Computed values

cubic zirconium carbide (ZrC) in Fm-3m, solute Mo atoms, chemical potentials bounded by the elemental phases or spontaneous vacancy formation, competing compounds not considered | r2SCAN (remark: this method missed its lab check; this route is in doubt) | activation energy for Zr-vacancy-mediated diffusion at equilibrium under Zr-rich conditions, referenced to the most stable site 12.09 eV | equilibrium E_a for Zr-vacancy-assisted diffusion from the ground-state site, C-rich 10.95 eV